Simulation summary

Crystal; Space group; System; Functional; Electron affinity [eV]
KAuBr3; C2/m; (100) surface, 16.2 Å film; HISS; 5.13